Simulation summary

HSE06 hybrid DFT run on Mg2ScCu3 (P4/mmm) finished: density of electronic states g(E) within roughly 0.2 eV on either side of the Fermi level = 0.332 states/eV per atom
r2SCAN meta-GGA run on ordered ZnGa1.5In0.5O4 (R-3m) finished: ε_s = 11